- pirquitasite (SnZnAg$_{2}$S$_{4}$) (space group I$\bar{4}$): r2SCAN's bands and phonons, by Fröhlich's formula Fröhlich coupling constant α of the more strongly coupled carrier (r2SCAN phonons) 0.7